Calculated properties

We ran r2SCAN+rVV10 on clean Si0.5Ge0.5(100)-p(2×2) with buckled dimers and adsorbed SiH4 (0.82 intact molecules per nm²) (remark: this method missed its lab check; one random arrangement of the alloy) and found that its binding energy to the surface (negative if bound) is -0.44 eV.

We ran r2SCAN+rVV10 on SiCl4 adsorbed on TiN(111) whose next N layer is made up entirely of O, with one H per three O, attached to O (1.08 intact molecules per nm²) (remark: not checked against measurements; an idealized termination) and found that its binding energy to the surface (negative if bound) is -0.52 eV.

When CoCp(CO)2 adsorbed on bare monoclinic HfO2(-111) (0.76 intact molecules per nm²) is calculated with ωB97M-V//r2SCAN+rVV10 (remark: not checked against measurements), the binding energy to the surface (negative if bound) is -1.50 eV.

We ran HSE06-D3//r2SCAN+rVV10 on B2H6 on the fully Si–H terminated Si(110) surface (0.80 intact molecules per nm²) (remark: not checked against measurements) and found that its binding energy to the surface (negative if bound) is -0.23 eV.

We ran r2SCAN+rVV10 on HCl/GaSb(110), clean surface (0.63 intact molecules per nm²) (remark: this method missed its lab check) and found that its binding energy to the surface (negative if bound) is -0.46 eV.

When C2H4 on the silanol-free α-quartz SiO2(0001) surface terminated by Si–O–Si bridges (0.70 intact molecules per nm²) is calculated with rev-vdW-DF2//r2SCAN+rVV10 (remark: not checked against measurements), the binding energy to the surface (negative if bound) is -0.16 eV.

When CpH(ads) on Ir(211) is calculated with rev-vdW-DF2 (remark: this method missed its lab check), the ΔE_ads (negative for stable adsorption) is -3.32 eV and the E_f (vs. CH4(g), H2(g)) is 2.68 eV.

When AlHMe2 adsorbed on bare W(110) (0.88 intact molecules per nm²) is calculated with rev-vdW-DF2 (remark: the same calculation in r2SCAN+rVV10 missed its lab check; counts from the monomer, though the vapour can be largely dimers; at best metastable, as a reacted form is lower in r2SCAN+rVV10), the binding energy to the surface (negative if bound) is -2.72 eV.

We ran r2SCAN+rVV10//rev-vdW-DF2 on AlFI2 adsorbed on Al/Ir-terminated IrAl(110) (remark: the same calculation in rev-vdW-DF2 missed its lab check; some starts fell apart, so it may be short-lived) and found that its ΔE_ads (negative for stable adsorption) is -3.53 eV and its ΔE_form (ref. Al(s), HF(g), HI(g), H2(g)) is -6.68 eV.

We ran r2SCAN+rVV10 on HfBr4 adsorbed on Mo(110), with half a layer of O in threefold hollows (2×1) (coverage 0.89 per nm², intact) (remark: not checked against measurements; partly dissociated, with a bond stretched by over 18%) and found that its binding energy to the surface (negative if bound) is -3.19 eV.

We ran optB88-vdW//rev-vdW-DF2 on CO adsorbed on Rh(111) precovered with 7.9 O per nm² (1.01 nm² cell) (remark: the same calculation in rev-vdW-DF2 missed its lab check on clean surfaces; the layer rearranges into a higher form than its reference, and a lower one may exist; the search may have missed a lower arrangement of the layer) and found that its ΔE_ads (negative for stable adsorption) is -1.34 eV and its ΔE_ads relative to the clean surface (positive = weaker adsorption) is 0.66 eV.

We ran rev-vdW-DF2//r2SCAN+rVV10 on B2H6 adsorbed on bare bixbyite In2O3(111) (coverage 0.56 per nm², intact) (remark: not checked against measurements; at best metastable, as a reacted form is lower in r2SCAN+rVV10) and found that its binding energy to the surface (negative if bound) is -0.47 eV.

When MoO2Br2 adsorbed on the Si-terminated Mo3Si(110) surface is calculated with RPBE//rev-vdW-DF2 (remark: the same calculation in rev-vdW-DF2 missed its lab check), the ΔE_ads (negative for stable adsorption) is -1.33 eV and the ΔE_form (ref. Mo(s), HBr(g), H2O(g), H2(g)) is -2.21 eV.

When MeSH adsorbed on bare C54-TiSi2(001) (coverage 0.64 per nm², intact) is calculated with RPBE (remark: not checked against measurements; the thin slab distorts; the surface is metastable, as it has a lower form), the binding energy to the surface (negative if bound) is -0.54 eV.

When adsorbed cyclo[CH(SiH3)CHCHCHCH] on the Ru/Si-terminated CsCl-type RuSi(110) surface is calculated with RPBE//rev-vdW-DF2 (remark: the same calculation in rev-vdW-DF2 missed its lab check), the ΔE_ads (negative for stable adsorption) is -0.74 eV and the formation energy E_f with respect to gaseous SiH4, CH4 and H2 is 5.93 eV.

When ZnEt2 adsorbed on hydroxylated α-Al2O3(0001), with 15.3 bridging OH per nm² (0.73 intact molecules per nm²) is calculated with HSE06-D3//r2SCAN+rVV10 (remark: not checked against measurements), the binding energy to the surface (negative if bound) is -0.95 eV.

We ran RPBE-D3//r2SCAN+rVV10 on HF adsorbed on GaN(0001), with H on three in four of the top Ga atoms (0.95 intact molecules per nm²) (remark: not checked against measurements; the slab has an unscreened polarization field) and found that its binding energy to the surface (negative if bound) is -0.58 eV.

We ran r2SCAN+rVV10 on MeCN adsorbed on bare Cu(111) (1.14 intact molecules per nm²) (remark: this method missed its lab check) and found that its binding energy to the surface (negative if bound) is -0.62 eV.

When SiF3N(CH3)2 adsorbed on the Si-terminated NiSi2(111) surface is calculated with rev-vdW-DF2 (remark: this method missed its lab check), the ΔE_ads (negative for stable adsorption) is -0.49 eV and the formation energy with respect to gaseous CH4, NH3, SiH4, HF and H2 is -3.06 eV.

We ran ωB97M-V//r2SCAN+rVV10 on NF3 adsorbate on a clean TiO2(101) substrate (anatase phase) (0.86 intact molecules per nm²) (remark: not checked against measurements; at best metastable, as a reacted form is lower in r2SCAN+rVV10) and found that its binding energy to the surface (negative if bound) is -0.43 eV.

When Ru(EtCp)2 adsorbed on Ru(10-15) is calculated with r2SCAN+rVV10//rev-vdW-DF2 (remark: the same calculation in rev-vdW-DF2 missed its lab check), the ΔE_ads (negative for stable adsorption) is -3.64 eV and the formation energy referenced to solid Ru and gas-phase CH4 and H2 is 12.21 eV.

When RuCl4 adsorbed on the Al-terminated RuAl(100) surface is calculated with optB88-vdW//rev-vdW-DF2 (remark: the same calculation in rev-vdW-DF2 missed its lab check), the ΔE_ads (negative for stable adsorption) is -6.94 eV and the formation energy referenced to solid Ru and gas-phase HCl and H2 is -5.31 eV.

We ran RPBE-D3//r2SCAN+rVV10 on SiMe2(NMe2)2 adsorbed on β-Si3N4(0001) with 6.0 NH2 and 6.0 NH per nm² (0.67 intact molecules per nm²) (remark: not checked against measurements) and found that its binding energy to the surface (negative if bound) is -0.64 eV.

When H2S/InAs(110), clean surface (0.64 intact molecules per nm²) is calculated with HSE06-D3//r2SCAN+rVV10 (remark: the same calculation in r2SCAN+rVV10 missed its lab check), the binding energy to the surface (negative if bound) is -0.88 eV.